DFT results

HSE06 with spin–orbit coupling gives electrons in the conduction band of triclinic CaBaAs$_{2}$O$_{7}$ in P-1, no. 2 a highest power factor over relaxation time (300 K) of 2.8 ×10¹⁰ W/(m K² s), a highest power factor over relaxation time (600 K) of 7.8 ×10¹⁰ W/(m K² s) and a highest power factor over relaxation time (900 K) of 14 ×10¹⁰ W/(m K² s).
r²SCAN with spin–orbit coupling gives electrons in the conduction band of rhombohedral Ga$_{4}$HgAs$_{4}$S in R3m, no. 160 (remark: The undoped crystal's own electrons and holes change the coefficient by 10 μV/K or more up to 10¹⁸ per cm³ at 900 K, and the second set's often at heavier doping and lower temperature too. Those values hang on the gap, and on giving electrons and holes the same relaxation time. r2SCAN usually makes a gap too narrow. HSE06 gives these bands a gap of 1.01 eV) a Seebeck coefficient at 600 K (doping 1e+18 per cm³) of -226 μV/K and a Seebeck coefficient at 600 K (doping 1e+19 per cm³) of -87 μV/K.
r²SCAN+U predicts that monoclinic VAlCa$_{2}$O$_{5}$ in Cm, no. 8 has a rms displacement at 298 K (V, a) of 0.055 Å, a rms displacement at 298 K (V, b) of 0.068 Å, a rms displacement at 298 K (V, c) of 0.056 Å, a rms displacement at 298 K (O, a) of 0.085 Å, a rms displacement at 298 K (O, b) of 0.082 Å and a rms displacement at 298 K (O, c) of 0.092 Å.
r²SCAN with spin–orbit coupling predicts that p-type conduction in tetragonal GaCu$_{2}$BS$_{4}$ in I-4, no. 82 has a Seebeck coefficient at 900 K (doping 1e+18 per cm³) of 802 μV/K, a Seebeck coefficient at 900 K (doping 1e+19 per cm³) of 604 μV/K, a Seebeck coefficient at 900 K (doping 1e+20 per cm³) of 406 μV/K and a Seebeck coefficient at 900 K (doping 1e+21 per cm³) of 214 μV/K.
r²SCAN with spin–orbit coupling gives electrons in the conduction band of monoclinic FeAs$_{4}$ in C2/m, no. 12 (remark: The undoped crystal's own electrons and holes change the coefficient by 10 μV/K or more up to 10¹⁸ per cm³ at 300 K, up to 10¹⁹ at 600 K and up to 10²⁰ at 900 K, and the second set's often at heavier doping and lower temperature too. Those values, of which some even have their sign reversed, hang on the gap, and on giving electrons and holes the same relaxation time. r2SCAN usually makes a gap too narrow. HSE06 gives these bands a gap of 0.66 eV) a Seebeck coefficient at 600 K (doping 1e+18 per cm³) of 68 μV/K, a Seebeck coefficient at 600 K (doping 1e+19 per cm³) of -186 μV/K, a Seebeck coefficient at 600 K (doping 1e+20 per cm³) of -232 μV/K and a Seebeck coefficient at 600 K (doping 1e+21 per cm³) of -141 μV/K.
r²SCAN+U gives Li6CoO4 in P42/nmc (at 300 K) a lattice thermal conductivity of 5.8 W/(m K), an isotopically pure lattice thermal conductivity of 5.9 W/(m K), a lattice thermal conductivity in 100 nm grains of 4.4 W/(m K), a lattice thermal diffusivity of 1.7 mm²/s, an isochoric heat capacity of 3.37 MJ/(m³ K) and a heat capacity weighted anharmonic linewidth percent of frequency of 2.7.
r²SCAN+U gives 6H-A phase of NiBa$_{3}$Sb$_{2}$O$_{9}$ (300 K) a lattice thermal conductivity within one 100 nm grain (a) of 2.1 W/(m K), a lattice thermal conductivity within one 100 nm grain (b) of 2.1 W/(m K) and a lattice thermal conductivity within one 100 nm grain (c) of 2.0 W/(m K).
r²SCAN with spin–orbit coupling gives electrons in the conduction band of monoclinic Au$_{2}$B$_{2}$SeS$_{3}$ in C2, no. 5 a highest power factor over relaxation time (300 K) of 13 ×10¹⁰ W/(m K² s), a highest power factor over relaxation time (600 K) of 41 ×10¹⁰ W/(m K² s) and a highest power factor over relaxation time (900 K) of 67 ×10¹⁰ W/(m K² s).